First-principles data

formula  symmetry  case  theory  remark  result
CsAgTeS3  P21/c  (001) surface, 8.2 Å film  HSE06  -  electron affinity 2.50 eV
Cs2K2HgAs2  R-3m  neutral As vacancy, 28-atom cell  PBEsol  doubtful  net spin moment of the cell 0.499 μB; largest spin moment on one atom 0.015 μB
palladium diselenide  P2₁/c, No. 14  Ag_{Pd} center, 1 of 12 replaced  r2SCAN+rVV10  doubtful: it includes the strain energy of another functional's geometry  substitution energy 1.35 eV
Sr₄PdZn₃  Pmm2, No. 25  -  rMS-RPBEl  -  density of states within about 0.4 eV of the Fermi level 0.682 states/eV per atom
Ba₂SeH₂  P3̄m1, No. 164  (101̄1) surface plane, d_slab = 10.4 Å  HSE06  -  computed band gap 2.80 eV
Mg2CdZn3O6  Pm  neutral Zn vacancy (site 3 of 3), 24-atom cell  HSE06  -  computed widest gap near the Fermi level 1.399 eV; computed gap between filled and empty levels 0.078 eV; net spin moment of the cell 2 μB; largest spin moment on one atom 0.490 μB
Cs₂RbTiF₆  I4/m, No. 87  -  r2SCAN  -  largest spin moment on one atom 0.780 μB
TaNb₂Mo₃  P2/m, No. 10  -  PBEsol  -  volume 16.3 Å³ per atom
Ca₃STe₂  P3̄m1, No. 164  (112̄0) surface plane, d_slab = 8.6 Å  LDA  doubtful: it includes the strain energy of another functional's geometry  surface energy 0.78 J/m²
CsCuS  Cmcm, No. 63  (100) surface plane, d_slab = 10.5 Å  PBEsol  -  ionization energy 2.14 eV
ordered Cd₀.₆Zn₀.₄S  -  (100)-cut slab, ~8 Å thick ({110} of the parent cubic lattice), outermost S replaced by Te  HSE06  -  computed band gap 2.02 eV
zirconium(IV) fluoride  -  two-dimensional structure  LDA  -  electron affinity 4.52 eV
Bi4SeS2Te3  Pm  -  SCAN+rVV10  -  formation energy -0.25 eV per atom
B2 PdCu  -  Ge_{Cu} center, 1 of 16 replaced  PBEsol  -  density of states within about 0.4 eV of the Fermi level 0.664 states/eV per atom
Ca₅Sc₃  Cmmm, No. 65  -  LDA  doubtful: it includes the strain energy of another functional's geometry  formation energy 0.26 eV per atom
TiMoSn  I4/mmm, No. 139  (110) surface plane, d_slab = 8.9 Å  r2SCAN  -  density of states within about 0.2 eV of the Fermi level 0.910 states/eV per atom
phi-AgIn₂  -  Bi_{Ag} center, 1 of 8 replaced  PBEsol  -  density of states within about 0.4 eV of the Fermi level 0.387 states/eV per atom
ordered SnS₀.₅Se₁.₅  P3m1, No. 156  Al_{Sn} center (site 1 of 4), 1 of 12 replaced  r2SCAN+D3(BJ)  -  lattice constant a 3.782 Å; lattice constant c 23.87 Å; mean distance from the doped site to its 6 nearest neighbours 2.530 Å; change in volume per atom -3.145 %
Al₂BAs₃  Imm2, No. 44  (010) surface plane, d_slab = 11.4 Å  HISS+SOC  -  ionization energy 5.26 eV
YMn₂B₂  I4/mmm, No. 139  (100) surface plane, d_slab = 6.9 Å  HSE06  -  magnetic moment 1.12 μB per atom
Ba₂IrO₄  P4/mmm, No. 123  neutral Va_{Ba} center, 28-atom supercell, referenced to the pure elements  PBEsol  not the ground state  formation energy 5.57 eV
TaMoSi  P6̄2m, No. 189  (101̄0) surface plane, d_slab = 17.9 Å  rev-vdW-DF2  doubtful: it includes the strain energy of another functional's geometry  surface energy 3.02 J/m²
Cu₂BiO₃  P2₁/c, No. 14  -  PBEsol  -  elastic Debye temperature 235.7 K
Ir₂Cu₃Al₅  C2/m, No. 12  neutral Irᵢ center, 30-atom supercell, referenced to the pure elements  LDA  doubtful: it includes the strain energy of another functional's geometry  formation energy -1.02 eV